When Sc on the Si site (Sc_{Si}) in quartz (O2Si) (P3_221, no. 154) (charge +1, spin 1, about C1 symmetry, nucleus: Sc with 5 O at 1.85 to 2.32 Å, part of the defect, 3.27 Å from the atom with the most spin) is calculated with HSE06 hybrid DFT (remark: transition-metal guests' couplings missed their lab check; a lower, rearranged state exists), the ⁴⁵Sc isotropic hfc constant is -8.30 MHz and the ⁴⁵Sc dipolar hyperfine coupling constant T (A_∥ = a_iso + 2T) is -0.27 MHz.